First-principles data

| crystal | case | method | remark | hole conductivity effective mass [mₑ] | unscreened plasma frequency [eV] |
|---|---|---|---|---|---|
| BP (F-43m) with Ge replacing 1.56% of the P atoms (6.7×10²⁰ cm⁻³) | non-SOC calculation, ordered array of neutral impurities, host at its undoped r2SCAN lattice constants | r2SCAN meta-GGA | the same calculation in HSE06 missed its lab check | 0.419 | 1.48 |
| Zn-substituted Si (Fd-3m, dopant site fraction 3.12%, dopant density 1.5×10²¹ cm⁻³) | non-SOC calculation, ordered array of neutral impurities, host at its undoped r2SCAN lattice constants | TASK on r2SCAN geometries | the same calculation in HSE06 missed its lab check; the band is ill-defined at some k-points; the mass is rough, as the band is strongly mixed | 0.427 | 3.16 |
| InAlP2 (P-4m2) with Mg on 12.5% of the In sites (1.4×10²¹ cm⁻³) | ordered alloy, periodic array of neutral dopants, at the undoped r2SCAN lattice, no spin-orbit coupling | LAK on r2SCAN geometries | the same calculation in HSE06 missed its lab check | 0.803 | 1.53 |
| GaP (F-43m) with C replacing 3.12% of the P atoms (7.7×10²⁰ cm⁻³) | non-SOC calculation, ordered array of neutral impurities, host at its undoped r2SCAN lattice constants | LAK on r2SCAN geometries | the same calculation in HSE06 missed its lab check | 0.498 | 1.46 |
| AlAs (F-43m) with Be replacing 3.12% of the Al atoms (6.8×10²⁰ cm⁻³) | non-SOC calculation, ordered array of neutral impurities, host at its undoped r2SCAN lattice constants | LAK on r2SCAN geometries | the same calculation in HSE06 missed its lab check | 0.569 | 1.29 |
| CdTe (F-43m) with Cu replacing 3.12% of the Cd atoms (4.5×10²⁰ cm⁻³) | ordered neutral dopants, r2SCAN+rVV10 lattice parameters of the pristine host, spin-orbit coupling neglected | TASK on r2SCAN geometries | the same calculation in HSE06 missed its lab check; the mass is rough, as the band is strongly mixed | 0.726 | 0.926 |
| Cu-doped ZnSe (F-43m, 6.25% of Zn sites substituted, 1.4×10²¹ cm⁻³) | non-SOC calculation, ordered array of neutral impurities, host at its undoped r2SCAN lattice constants | r2SCAN meta-GGA | the same calculation in HSE06 missed its lab check; the band is ill-defined at some k-points; the mass is rough, as the band is strongly mixed | 0.834 | 1.51 |